Q: What does HSE06-D3(BJ)//r²SCAN+rVV10 with a ωB97M-V cluster correction give for the reaction O-H* + Si2Cl6 → O-SiCl3* + SiHCl3 (first ligand exchange; SiCl3 = trichlorosilyl) on a-SiO2 surface with an areal OH density of 4.1 × 10¹⁴ cm⁻² (1.45 nm² cell) (remark: not checked against measurements; one patch of a glass that a learned potential made)?
A: The adsorption energy prior to reaction (negative values indicate binding) is -0.89 eV, the reaction energy from separated reactants to separated products is -1.60 eV, the relative energy of the adsorbed product state before desorption (separated reactants = 0) is -2.36 eV and the desorption energy of the gaseous byproduct is 0.76 eV.

Task: estimate the r²SCAN+rVV10 result for the reaction PCl3(g) → PCl2* + Cl* (dissociative adsorption) at the two atoms of one dimer (bare Si and bare Si) on (001)-oriented Si with an otherwise H-saturated 2×1 surface reconstruction (2.36 nm² cell) (remark: not checked against measurements).
Answer: adsorption energy prior to reaction (negative values indicate binding) -1.01 eV and energy change on forming the product from the separated reactants -3.20 eV